| Compound | Space group | System | Method | Remark | Result |
|---|---|---|---|---|---|
| Ag2SiS3 | Cc | Pt substituting for Ag (site 1 of 2), 1 in 12 | HSE12 | - | calculated gap between filled and empty levels 1.637 eV; net spin moment of the cell 1 μB; largest spin moment on one atom 0.483 μB |
| CoPd2 | C2/m, no. 12 | - | PET-OMat-S (machine-learned potential) | - | shear modulus (Hill average) 54.50 GPa; Young's modulus (Hill average) 146.9 GPa; Poisson's ratio (Hill average) 0.348; longitudinal speed of sound in a polycrystal 4.672 km/s; transverse speed of sound in a polycrystal 2.256 km/s; elastic Debye temperature 312.9 K |
| Heusler TiFe2Ga | - | neutral vacant Ga site (Va_Ga), 32-atom host supercell | r2SCAN | doubtful: the cell may not be fully relaxed | net spin moment of the cell 22.71 μB; largest spin moment on one atom 2.546 μB |
| Ba3Hf2MnO9 | P-3m1, no. 164 | - | PBEsol | - | lattice constant a 5.727 Å; lattice constant c 7.022 Å |
| ScAg4 (1 1 0) surface | I4/m, no. 87 | film thickness 13.8 Å | PBEsol | - | work function 4.4 eV |
| Sc4AsS3 | I4/mmm, no. 139 | neutral vacant Sc site (Va_Sc) (next to 1 As and 5 S), 32-atom host supercell | r2SCAN | - | mean outward shift of the defect site's first shell of neighbours 0.015 Å; largest shift of a host atom 0.066 Å |
| Hf2Ti3CN4 (1 1 0) surface | I4mm, no. 107 | film thickness 6.5 Å | PBEsol | - | work function 2.8 eV |
| PdCu2Sn4 (10-11) surface | R-3m, no. 166 | film thickness 3.7 Å | rMS-RPBEl | doubtful: it includes the strain energy of another functional's geometry | surface energy 0.6 J/m2 |
| RbK2TlCl4 | P2/m, no. 10 | Se replacing Cl (Se_Cl) (next to 3 K, 1 Rb and 2 Tl), sublattice concentration 1/16 | HSE06 | - | substitution energy 2.9 eV |
| Y3Ge2Si2 | C2/m | (001) surface, 6.7 Å film | PBEsol | - | calculated band gap 0.0 eV |
| Au2Ag | I4/mmm | Li substituting for Ag, 1 in 9 | HSE06 | - | substitution energy -1.0 eV |
| Au3InSbBi | P21/m | - | r2SCAN | - | density of states within about 0.4 eV of the Fermi level 0.407 states/eV per atom |